{"formula": "monoclinic gallium oxide", "case": "C substitutional on O paired with a C substitutional on O, charge state +2, at the O site coordinated by 3 Ga at 1.84–1.94 Å", "xc": "r²SCAN", "remark": "such values missed their lab check, which had only other elements", "Ga 2p XPS binding energy shift from the pristine host (initial-state approximation, one atom 2.1 Å away from the defect center) [eV]": 1.24, "Ga 2p XPS binding energy shift from the pristine host (initial-state approximation, one atom 2.5 Å away from the defect center) [eV]": 1.13, "Ga 2p binding energy shift from the defect-free crystal in the initial-state approximation, for one atom 2.7 Å from the defect centre (lower value of 2 site types at this distance) [eV]": 1.06, "initial-state chemical shift of the gallium 2p binding energy, referenced to the perfect lattice, for the atom with the higher value of 2 distinct kinds lying 2.7 Å from the centre of the defect [eV]": 1.28, "Ga 2p binding energy shift from the defect-free crystal in the initial-state approximation, for one atom 3.4 Å from the defect centre (lower value of 2 site types at this distance) [eV]": 0.95, "initial-state chemical shift of the gallium 2p binding energy, referenced to the perfect lattice, for the atom with the higher value of 2 distinct kinds lying 3.4 Å from the centre of the defect [eV]": 1.19}
{"formula": "InGaZnO4", "sg": "P2/m", "case": "F on O's site next to interstitial F, Ga and Zn ordered in rows, charge 0, on the O site with 2 Ga at 1.89 to 1.90 Å and 2 Zn at 1.99 to 2.34 Å", "xc": "r²SCAN", "remark": "such values missed their lab check, which had only other elements", "Ga 2p XPS binding energy shift from the pristine host (initial-state approximation, one atom 1.6 Å away from the defect center) [eV]": -0.17, "Zn 2p XPS binding energy shift from the pristine host (initial-state approximation, one atom 2.3 Å away from the defect center) [eV]": 0.15, "Zn 2p XPS binding energy shift from the pristine host (initial-state approximation, one atom 2.5 Å away from the defect center) [eV]": 0.32, "Ga 2p XPS binding energy shift from the pristine host (initial-state approximation, one atom 2.8 Å away from the defect center) [eV]": 0.23, "Zn 2p XPS binding energy shift from the pristine host (initial-state approximation, one atom 3.2 Å away from the defect center) [eV]": -0.35, "Ga 2p XPS binding energy shift from the pristine host (initial-state approximation, one atom 4.6 Å away from the defect center) [eV]": -0.23}
{"formula": "wurtzite GaN", "sg": "P63mc", "case": "interstitial W, charge +4", "xc": "r²SCAN", "remark": "such values missed their lab check, which had only other elements", "Ga 2p XPS binding energy shift from the pristine host (initial-state approximation, one atom 2.4 Å away from the defect center) [eV]": 2.34, "initial-state Ga 2p core-level binding energy shift relative to the pristine crystal, averaged over 2 atoms at 2.6 Å from the defect center (lower value of 2 inequivalent site types at that distance) [eV]": 2.12, "initial-state chemical shift of the gallium 2p binding energy, referenced to the perfect lattice, for the atom with the higher value of 2 distinct kinds lying 2.6 Å from the centre of the defect [eV]": 2.25, "Ga 2p XPS binding energy shift from the pristine host (initial-state approximation, one atom 2.7 Å away from the defect center) [eV]": 2.25, "Ga 2p XPS binding energy shift from the pristine host (initial-state approximation, one atom 3.0 Å away from the defect center) [eV]": 1.65, "Ga 2p core-electron binding energy shift ΔCEBE referenced to defect-free bulk (initial-state model, mean of 2 atoms at a distance of 3.6 Å from the defect centre) [eV]": 1.38}
{"formula": "gallium arsenide", "case": "N substitutional on As paired with an As-site vacancy, in the q = -1 charge state", "xc": "r²SCAN", "remark": "such values missed their lab check, which had only other elements; one k-point can split like atoms by about 0.3 eV", "Ga 2p XPS binding energy shift from the pristine host (initial-state approximation, one atom 0.9 Å away from the defect center) [eV]": 0.29, "Ga 2p XPS binding energy shift from the pristine host (initial-state approximation, one atom 2.5 Å away from the defect center) [eV]": 0.21, "Ga 2p XPS binding energy shift from the pristine host (initial-state approximation, one atom 2.8 Å away from the defect center) [eV]": 0.17, "Ga 2p XPS binding energy shift from the pristine host (initial-state approximation, one atom 3.0 Å away from the defect center) [eV]": 0.04, "Ga 2p XPS binding energy shift from the pristine host (initial-state approximation, one atom 3.1 Å away from the defect center) [eV]": 0.12, "Ga 2p XPS binding energy shift from the pristine host (initial-state approximation, one atom 3.8 Å away from the defect center) [eV]": 0.20}